Computed values

Crystal	Space group	Case	Method	Remark	Result
cubic Al3GaAs4	#215	neutral Al monovacancy (V_{Al}), 32 atoms/cell	GGA-PBEsol	doubtful: the moment doesn't fit the electron count, so bands are partly filled on this k-mesh	net spin magnetic moment per cell 1.864 Bohr magnetons; largest single-site spin moment (m_max) 0.122 Bohr magnetons
trigonal B2NP(11-20) surface	#156	4.3 Å thin film	revPBE	-	electron affinity (EA) 5.0 eV